First-principles data

Formula & System & Theory & Remark & Result \\
\hline
amorphous Al2O3 network & reaction Al-O + HCl → Al-Cl + H-O of one molecule with one Al-O bond, at one 1.76 Å bond picked for a low product, with the attacked Al bonded to 4 O, and the leaving O to 3 Al at angles of 97° and 128° to the bond, before the molecule comes & r2SCAN+rVV10 & a learned potential made the glass & partial charge of the attacked aluminum from Bader analysis 2.49 e; Bader charge on the leaving O atom -1.66 e \\
amorphous AlN & reaction Al-N + HF → Al-F + H-N of one molecule with one Al-N bond, at one 1.86 Å bond picked for a low product, with the attacked Al bonded to 4 N, and the leaving N to 4 Al at angles of 94°, 101° and 139° to the bond, in the product & r2SCAN+rVV10 & a learned potential made the glass; other bonds change too; the molecule falls apart with no barrier; the attacked bond doesn't fully break & partial charge of the attacked aluminum from Bader analysis 2.44 e; Bader charge on the leaving N atom -2.00 e; net Bader charge on the reacting molecule's F -0.94 e; net Bader charge on the transferring H 0.36 e \\